Calculations on Ga₄SbAs₃ (P4̄3m) with LDA yield a V/N of 23 A^3/atom. Calculations on RuNiGe₂(010) surface (Pmc2₁) (18.5 Å slab) with MACE-MPA-0 (machine-learned potential) yield a surface energy per unit area of 2.1 J m⁻². Calculations on ZrBr₃ (zirconium(III) bromide) (P6₃/mcm) with PW91 (remark: doubtful) yield a density of states N(E) averaged over approximately EF ± 0.4 eV of 0.328 states/eV per atom. With HSE06@PBE, we obtain for InAlPAs(112̄0) surface (P3m1) (8.2 Å slab) a calculated band gap of 2.1 eV.